{"formula": "Co2AlSi", "sg": "P4/mmm", "xc": "r2SCAN meta-GGA", "magnetic moment on the cobalt atom [μ_B]": 0.74}
{"formula": "Zr3TaFe8", "sg": "R3m", "xc": "r2SCAN meta-GGA", "magnetic moment on the tantalum atom [μ_B]": -0.73}
{"formula": "Hf4FeCu3", "sg": "Pmmm", "xc": "r2SCAN meta-GGA", "magnetic moment on the iron atom [μ_B]": -1.65}
{"formula": "Ac2MgCrO6", "sg": "P2_1/c", "xc": "r²SCAN+U", "magnetic moment on the chromium atom [μ_B]": 1.67}
{"formula": "BaScF6", "sg": "R-3m", "xc": "r2SCAN meta-GGA", "magnetic moment on the fluorine atom [μ_B]": 0.17}
{"formula": "Y3GeC", "sg": "Pnma", "xc": "r2SCAN meta-GGA", "magnetic moment on the germanium atom [μ_B]": -0.04, "magnetic moment on the carbon atom [μ_B]": -0.07}
{"formula": "NaRhF6", "sg": "C2/m", "xc": "r2SCAN meta-GGA", "magnetic moment on the rhodium atom [μ_B]": 1.01}
{"formula": "CsBaMn2I8", "sg": "P-3", "xc": "r²SCAN+U+rVV10", "magnetic moment on the manganese atom [μ_B]": 4.42}
{"formula": "C16H28N10NiO10", "sg": "P-1", "xc": "r²SCAN+rVV10", "magnetic moment on the nickel atom [μ_B]": 1.69}
{"formula": "Rb3Tl3PuBr8", "sg": "R-3m", "xc": "r²SCAN+U", "magnetic moment on the plutonium atom [μ_B]": 5.58}
{"formula": "CsPuSnCl6", "sg": "P312", "xc": "r²SCAN+U", "magnetic moment on the plutonium atom [μ_B]": 4.72}
{"formula": "Sc5HfZn6", "sg": "Cmmm", "xc": "r2SCAN meta-GGA", "magnetic moment on the hafnium atom [μ_B]": 0.26}